crystal; space group; functional; formation enthalpy [eV/atom]
KHg₄In₆; #123; DFT (PBE); -0.05